Computed values

We ran HSE06 on kesterite silver zinc tin sulfide and found that its calculated electronic band gap is 1.64 eV.

When tetragonal Co3Cu2Be2Al2 (I4/mmm) is calculated with r²SCAN, the theoretical density is 6.71 g/cm³, the cohesive energy per atom is 4.39 eV/atom and the D(EF) is 0.18 per eV per atom.

When cubic LiPd2Sb (Fm-3m) is calculated with r²SCAN, the formation energy from the elements is -0.61 eV/atom.

We ran r²SCAN on tetragonal TiRh5Ir4 (P4/mmm) and found that its theoretical density is 15.79 g/cm³, its ΔE vs. competing phases is 12 meV per atom, its cohesive energy per atom is 6.35 eV/atom and its D(EF) is 0.98 per eV per atom.

We ran r²SCAN on tetragonal Ag2MgF4 (I4/mmm) and found that its calculated minimum direct band gap is 2.13 eV.

We ran r²SCAN on orthorhombic MgMn2B4 (Immm) and found that its total magnetic moment per atom is 0.00 μ_B/atom.

When rhombohedral MgMnCl6 (R3) is calculated with r2SCAN+rVV10, the formation energy from the elements is -1.59 eV/atom.

When tetragonal BaSr3Sb2O (I4mm) is calculated with r²SCAN, the total magnetic moment per atom is 0.00 μ_B/atom.